Calculated properties

Formula  Space group  Case  Method  Remark  Result
BaSrMgMoO6  F-43m  at 5 GPa  r2SCAN+SOC  -  cell volume per atom 12.4 Å³ per atom
Cs2KMoBrF5  I4mm  +1.5% biaxial strain parallel to (001)  DFT (PBEsol)  -  largest single-site spin moment (m_max) 1.870 μ_B; elastic strain energy 1.359 meV/atom; mean in-plane normal stress in the tension-positive convention 0.617 GPa
PtTe5  Cmmm  under 1.5 GPa  optPBE-vdW  -  cell volume per atom 29.9 Å³ per atom
Li3Ti3Ir3Sn2Si  Imm2  -  mBEEF  doubtful  hole effective mass (harmonic mean over directions) 0.799 m_0
Y3Sc2GaN6  Cmmm  -  r2SCAN meta-GGA  -  formation enthalpy -1.63 eV atom⁻¹
Cu2HgSnSe3Te  Cm  -0.5% biaxial strain in the (010) plane  r2SCAN meta-GGA  without LO-TO splitting  maximum zone-center phonon frequency (no LO-TO splitting) 222 1/cm
Mg2Ir3Sb  P-3m1  -  r2SCAN meta-GGA  -  formation enthalpy -0.35 eV atom⁻¹
Ba2MoZnN  P4/mmm  -  DFT (PBEsol)  -  electronic density of states near the Fermi level (within about 0.2 eV) 0.894 states/eV per atom; spin polarisation of the electronic states near the Fermi level -34.28 %; G_VRH 27.04 GPa; polycrystalline Young's modulus (Hill) 69.18 GPa; elastic tensor component C11 92.56 GPa; elastic tensor component C12 4.03 GPa
TaW2S4  C2/m  on the lattice of VW2S4  DFT (PBEsol)  without LO-TO splitting  maximum zone-center phonon frequency (no LO-TO splitting) 446 1/cm
Ga2AlN2As  P3m1  under 4 GPa  DFT (PBEsol)  -  calculated energy gap 0.00 eV
LaSc2AlN4  Pmmm  on the lattice of YSc2AlN4  DFT (PBEsol)  -  lowest Γ-point phonon frequency excluding acoustic modes (imaginary reported as negative) -416.9 1/cm
BaRh2GeP  Fmm2  -  DFT-LDA  -  electronic density of states near the Fermi level (within about 0.4 eV) 0.488 states/eV per atom
Nowotny–Juza lithium zinc phosphide  -  -3% biaxial (111) strain at constant perpendicular cell length  PBEsol+D3  -  elastic strain energy 16.62 meV/atom; mean in-plane normal stress in the tension-positive convention -6.337 GPa
Zr2Co2Cu  Immm  -  vdW-DF3-opt2  -  cell volume per atom 15.1 Å³ per atom
Sc6B2InSn  Fm-3m  -  PET-OMAD-S (machine-learned potential)  -  cell volume per atom 19.7 Å³ per atom
Pb4Cd2S3Se3  C2/m  [010] axis strained uniaxially by +0.75%  r2SCAN meta-GGA  -  lowest Γ-point phonon frequency excluding acoustic modes (imaginary reported as negative) -38.94 1/cm
Ca2Pd3Si  R-3m  -  rMGGAC  -  electronic density of states near the Fermi level (within about 0.2 eV) 0.258 states/eV per atom
ordered Mg0.5Cd0.5Sc  Fm-3m  -  TPSS  -  calculated energy gap 0.00 eV
MoRu4Al3  P4/mmm  -  SevenNet-0 (machine-learned potential)  -  G_VRH 62.11 GPa; polycrystalline Young's modulus (Hill) 171.9 GPa; elastic tensor component C11 333.8 GPa; elastic tensor component C12 188.4 GPa; elastic tensor component C13 204.0 GPa; elastic tensor component C33 366.7 GPa
gadolinium scandium oxide  Pnma  -  HISS  -  calculated energy gap 7.08 eV
SnPtS2TeSe  C2/m  [010] axis strained uniaxially by -2.4%  r2SCAN+D3(BJ)  -  elastic strain energy 4.590 meV/atom; uniaxial normal stress (compression negative) -2.531 GPa
MnPd2PtO6  Cmmm  +1.5% biaxial (001) strain at constant perpendicular cell length  LDA+U  -  net magnetization 0.47 μB/atom
CsKScBiSe4  P2/m  -  r2SCAN+D3(BJ)  -  cell volume per atom 29.6 Å³ per atom
Nb2MoCo  P4/mmm  uniaxial [001] strain of +3.6%, laterally clamped  r2SCAN meta-GGA  -  electronic density of states near the Fermi level (within about 0.2 eV) 0.654 states/eV per atom; ⟨vF⟩ 3.744 10⁵ m/s; spin polarisation of the electronic states near the Fermi level 48.44 %; largest single-site spin moment (m_max) 1.657 μ_B; elastic strain energy 19.48 meV/atom; uniaxial normal stress (compression negative) 10.49 GPa
Mo2VC  P63/mmc  lattice parameters set to Ti2VC values  PBEsol+DMFT  -  calculated energy gap 0.00 eV
Sr2CuGa  R3m  -  MACE-MPA-0 (machine-learned potential)  -  elastic tensor component C44 6.99 GPa; ν_VRH 0.280; polycrystalline longitudinal sound velocity 2.894 km s⁻¹; polycrystalline transverse sound velocity 1.600 km s⁻¹; Debye temperature from elastic wave velocities 164.2 K
Cd4Cu4As3P  I4mm  -  HSE06 hybrid DFT  -  cell volume per atom 17.7 Å³ per atom
Ti2InC MAX phase  -  -  rev-vdW-DF2  -  electronic density of states near the Fermi level (within about 0.2 eV) 0.322 states/eV per atom
SnAuAgIn  I-4m2  -  HSE06 hybrid DFT  -  cell volume per atom 21.1 Å³ per atom
NbNi2Si2  I4/mmm  -  vdW-DF2  -  formation enthalpy -0.32 eV atom⁻¹
Cd2B  P-3m1  -  SevenNet-0 (machine-learned potential)  doubtful: it relaxed to a cell whose proportions differ from the given one's by over 8%; without LO-TO splitting  maximum zone-center phonon frequency (no LO-TO splitting) 689 1/cm
V3Zn6Al2Ga  C2/m  -  r2SCAN meta-GGA  -  electronic density of states near the Fermi level (within about 0.4 eV) 0.332 states/eV per atom